Simulation summary

PBEsol+SOC predicts that the (110) facet of Cr4Al in I4/m, No. 87 (4.5 Å film) (remark: doubtful) has a magnetization M of 0.18 μB/atom. r2SCAN+rVV10 predicts that the (010) surface of FeAl in Imma (8.0 Å film) has a magnetization M of 1.22 μB/atom. DFT-PBEsol predicts that NiPt in P2/m, No. 10 has a magnetization M of 0.49 μB/atom. As measured, NiPt (disordered, Fm-3m) has a saturation moment per atom of 0.25 μB (disordered, vibrating sample magnetometer). DFT-r2SCAN predicts that KSr2RuO5 in Immm, No. 71 (remark: not the ground state) has a magnetization M of 0.33 μB/atom.